Simulation summary

r²SCAN gives Li$_{4}$Ni$_{3}$F$_{12}$ (space group R$\bar{3}$, No. 148) a density ρ of 3.84 g/cm^3, an energy relative to competing phases of 41 meV atom⁻¹ and a cohesive energy E$_{c}$ of 4.13 eV per atom.
r²SCAN predicts that K3O(NO2) (space group I4cm) has a density ρ of 2.24 g/cm^3, an energy relative to competing phases of 22 meV atom⁻¹ and a cohesive energy E$_{c}$ of 3.34 eV per atom.
r²SCAN gives BaFe$_{4}$S$_{7}$ (space group P1, No. 1) a density ρ of 3.65 g/cm^3, an energy relative to competing phases of 51 meV atom⁻¹ and a cohesive energy E$_{c}$ of 4.30 eV per atom.
GGA-PBE gives VFe$_{2}$BeB$_{4}$ (space group Pmmm, No. 47) a density ρ of 5.59 g/cm^3, an energy relative to competing phases of 7 meV atom⁻¹, a cohesive energy E$_{c}$ of 5.98 eV per atom and a density of states at the Fermi level of 0.35 per eV per atom.